First-principles data

## monoclinic HfO2 (P21/c), Ti on Hf's site next to Zr on Hf's site, charge 0
r2SCAN meta-GGA results
Bader charge of O (one atom 0.5 Å from the defect's centre): -1.23 e
Bader charge of O (one atom 2.3 Å from the defect's centre): -1.29 e
Bader charge of O (one atom 2.4 Å from the defect's centre): -1.32 e
Bader charge of O (one atom 2.5 Å from the defect's centre): -1.29 e
Bader charge of Hf (one atom 2.7 Å from the defect's centre): 2.65 e
Bader charge of O (one atom 2.8 Å from the defect's centre): -1.22 e

## hafnium zirconate (Pc, No. 7), tantalum incorporated on the hafnium sublattice complexed with nitrogen incorporated on the oxygen sublattice (Ta_{Hf}–N_{O}), polar orthorhombic phase, Hf and Zr in alternate (001) planes, charge -2, on the O site with 2 Hf at 2.13 to 2.25 Å and 2 Zr at 2.13 to 2.26 Å, atom: O with 1 Hf at 2.04 Å, 1 Ta at 2.12 Å, 2 Zr at 2.16 to 2.62 Å, 2 O at 2.49 to 2.56 Å and 1 N at 2.63 Å, 2.1 Å from the defect
r2SCAN meta-GGA results
Bader charge of O (ground state): -1.33 e
change in the Bader charge of O (from the perfect crystal): -0.01 e